Computed values

Calculations on Co4P4SeS3 (R3) with DFT-HSE06 yield a calculated VBM–CBM gap of 2.0 eV.
With HSEsol, we obtain for Cu4 Mg1 S3 Te2 (R3m, No. 160) a calculated VBM–CBM gap of 0.0 eV.
Calculations on Lu2 N1 S1 (R3m, No. 160) (lattice parameters set to Sc2NS values) with DFT-PBEsol yield a calculated VBM–CBM gap of 0.0 eV.
Calculations on ScPtAu (I4mm) with WC yield a calculated VBM–CBM gap of 0.0 eV.
Calculations on KOsF6 (R-3) with GW (G0W0 from HSE06) yield a calculated VBM–CBM gap of 6.5 eV.
Calculations on Mo2 W1 (P4/mmm, No. 123) with DFT-HSE06 yield a calculated VBM–CBM gap of 0.0 eV.
Calculations on L12 Fe3Ge (biaxially strained by -0.8% in the (001) plane) with LDA+SOC yield a calculated VBM–CBM gap of 0.0 eV.
With DFT-HSE06, we obtain for Al1 Bi2 Ga2 Sb5 (R3m, No. 160) (lattice parameters set to In2Ga2AlSb5 values) a calculated VBM–CBM gap of 0.0 eV.